Formula	System	Theory	Remark	Mean Cd nearest-neighbour bond length [Å]	Cd offset from the regular lattice position [Å]	Mean NN distance d_NN of the replaced atom (undoped host) [Å]
Cd-doped AlSb (F-43m, 6.25% of Al sites substituted, 1.1×10²¹ cm⁻³)	periodic array of neutral dopants, at the undoped r2SCAN+rVV10 lattice, site symmetry -43m	r²SCAN	not checked against measurements	2.761	0.00	2.667